Calculated properties

1. 4H-silicon carbide, P dopant on a Si site (PSi), 4H polytype, charge +1, C3v symmetry, atom: the defect's P, with 4 C as neighbours: r2SCAN meta-GGA largest principal self-force constant with all other atoms frozen 30.7 eV/Å², on-site force constant along the intermediate principal axis (all other atoms fixed) 30.4 eV/Å², lowest eigenvalue of the single-atom Hessian (all other atoms frozen) 30.0 eV/Å²
2. monoclinic hafnium dioxide, complex of a Sn dopant on a Hf site and a H interstitial (Sn<sub>Hf</sub>–H<sub>i</sub>), charge +1, C1 symmetry, atom: the defect's H, with 1 O and 1 Hf as neighbours: r2SCAN meta-GGA largest principal self-force constant with all other atoms frozen 43.3 eV/Å², on-site force constant along the intermediate principal axis (all other atoms fixed) 3.38 eV/Å², lowest eigenvalue of the single-atom Hessian (all other atoms frozen) 2.09 eV/Å², harmonic zero-point energy difference (H minus D) 90 meV
3. HfZrO4 [Pc], C on O's site next to N on O's site, polar orthorhombic phase, Hf and Zr in alternate (001) planes, charge +1, at a 4-fold site of O, C1 symmetry, atom: the defect's N, with 1 C, 2 Zr, 2 Hf and 1 O as neighbours: r2SCAN meta-GGA largest principal self-force constant with all other atoms frozen 48.5 eV/Å², on-site force constant along the intermediate principal axis (all other atoms fixed) 18.7 eV/Å², lowest eigenvalue of the single-atom Hessian (all other atoms frozen) 6.34 eV/Å²
4. Cu2O [Pn-3m], interstitial H next to interstitial H, charge 0, C1 symmetry, atom: the defect's H nearest to Cu, with 2 Cu as neighbours: r2SCAN meta-GGA (remark: the structure may be metastable in r2SCAN; the defect has a further local mode, which wasn't calculated) largest principal self-force constant with all other atoms frozen 8.22 eV/Å², on-site force constant along the intermediate principal axis (all other atoms fixed) 5.72 eV/Å², lowest eigenvalue of the single-atom Hessian (all other atoms frozen) 2.27 eV/Å², harmonic zero-point energy difference (H minus D) 63 meV
5. low quartz (silicon dioxide), complex of a C dopant on a Si site and a Na interstitial (C<sub>Si</sub>–Na<sub>i</sub>), charge 0, C1 symmetry, atom: the defect's C, with 3 O as neighbours: r2SCAN meta-GGA largest principal self-force constant with all other atoms frozen 50.9 eV/Å², on-site force constant along the intermediate principal axis (all other atoms fixed) 38.7 eV/Å², lowest eigenvalue of the single-atom Hessian (all other atoms frozen) 23.5 eV/Å²
6. wurtzite ZnO [P63mc], interstitial N, charge 0, Cs symmetry, atom: the defect's N, with 1 O and 2 Zn as neighbours: r2SCAN meta-GGA largest principal self-force constant with all other atoms frozen 36.6 eV/Å², on-site force constant along the intermediate principal axis (all other atoms fixed) 22.0 eV/Å², lowest eigenvalue of the single-atom Hessian (all other atoms frozen) 2.74 eV/Å²
7. alpha-germanium, complex of an O interstitial and an O interstitial (O<sub>i</sub>–O<sub>i</sub>), at the measured lattice, charge 0, Cs symmetry, atom: the other of the defect's two O, with 2 Ge as neighbours: r2SCAN meta-GGA largest principal self-force constant with all other atoms frozen 32.9 eV/Å², on-site force constant along the intermediate principal axis (all other atoms fixed) 12.7 eV/Å², lowest eigenvalue of the single-atom Hessian (all other atoms frozen) 1.42 eV/Å²
8. zinc-blende gallium(III) arsenide, H interstitial (H<sub>i</sub>), charge +1, C3v symmetry, atom: the defect's H, with 1 As and 1 Ga as neighbours: r2SCAN meta-GGA largest principal self-force constant with all other atoms frozen 16.3 eV/Å², on-site force constant along the intermediate principal axis (all other atoms fixed) 0.44 eV/Å², lowest eigenvalue of the single-atom Hessian (all other atoms frozen) 0.44 eV/Å², harmonic zero-point energy difference (H minus D) 50 meV
9. monoclinic gallia, P dopant on a Ga site (PGa), charge +2, at a 4-fold site of Ga, Cs symmetry, atom: the defect's P, with 4 O as neighbours: r2SCAN meta-GGA largest principal self-force constant with all other atoms frozen 60.6 eV/Å², on-site force constant along the intermediate principal axis (all other atoms fixed) 58.1 eV/Å², lowest eigenvalue of the single-atom Hessian (all other atoms frozen) 53.7 eV/Å²
10. wurtzite gallium(III) nitride [No. 186], complex of a Mn dopant on a Ga site and a H interstitial (Mn<sub>Ga</sub>–H<sub>i</sub>), charge +1, Cs symmetry, atom: the defect's H, with 1 N and 1 Mn as neighbours: r2SCAN meta-GGA largest principal self-force constant with all other atoms frozen 40.7 eV/Å², on-site force constant along the intermediate principal axis (all other atoms fixed) 1.80 eV/Å², lowest eigenvalue of the single-atom Hessian (all other atoms frozen) 1.63 eV/Å², harmonic zero-point energy difference (H minus D) 82 meV
11. beta-silicon nitride, complex of a P dopant on a Si site and a Ti dopant on a Si site (PSi–TiSi), charge 0, C1 symmetry, atom: the defect's P, with 4 N as neighbours: r2SCAN meta-GGA largest principal self-force constant with all other atoms frozen 56.9 eV/Å², on-site force constant along the intermediate principal axis (all other atoms fixed) 45.0 eV/Å², lowest eigenvalue of the single-atom Hessian (all other atoms frozen) 39.3 eV/Å²
12. zircon (ZrSiO<sub>4</sub>), complex of a F dopant on an O site and a H interstitial (F<sub>O</sub>–H<sub>i</sub>), charge -1, C1 symmetry, atom: the defect's F, with 1 Si, 1 H, 2 Zr and 1 O as neighbours: r2SCAN meta-GGA (remark: a nearby empty level may soften the modes too much) largest principal self-force constant with all other atoms frozen 11.7 eV/Å², on-site force constant along the intermediate principal axis (all other atoms fixed) 8.33 eV/Å², lowest eigenvalue of the single-atom Hessian (all other atoms frozen) 6.05 eV/Å²
13. alpha-aluminium oxide, complex of a C dopant on an O site and a Hf dopant on an Al site (CO–HfAl), charge -1, C1 symmetry, atom: the defect's C, with 3 Al and 1 Hf as neighbours: r2SCAN meta-GGA largest principal self-force constant with all other atoms frozen 44.1 eV/Å², on-site force constant along the intermediate principal axis (all other atoms fixed) 31.7 eV/Å², lowest eigenvalue of the single-atom Hessian (all other atoms frozen) 16.4 eV/Å²
14. sinoite (disilicon dinitride oxide), N on the O site (NO), charge -1, Cs symmetry, atom: the defect's N, with 2 Si as neighbours: r2SCAN meta-GGA largest principal self-force constant with all other atoms frozen 71.8 eV/Å², on-site force constant along the intermediate principal axis (all other atoms fixed) 11.6 eV/Å², lowest eigenvalue of the single-atom Hessian (all other atoms frozen) 4.96 eV/Å²
15. bixbyite indium sesquioxide, complex of a N dopant on an O site and an O monovacancy (NO–VO), charge +1, C1 symmetry, atom: the defect's N, with 4 In as neighbours: r2SCAN meta-GGA largest principal self-force constant with all other atoms frozen 21.3 eV/Å², on-site force constant along the intermediate principal axis (all other atoms fixed) 15.1 eV/Å², lowest eigenvalue of the single-atom Hessian (all other atoms frozen) 10.2 eV/Å²
16. diamond cubic silicon [No. 227], complex of substitutional B and a C interstitial (B<sub>Si</sub>–C<sub>i</sub>), charge +1, C3v symmetry, atom: the defect's B, with 1 C and 1 Si as neighbours: r2SCAN meta-GGA (remark: the structure may be metastable in r2SCAN) largest principal self-force constant with all other atoms frozen 51.8 eV/Å², on-site force constant along the intermediate principal axis (all other atoms fixed) 4.19 eV/Å², lowest eigenvalue of the single-atom Hessian (all other atoms frozen) 3.95 eV/Å²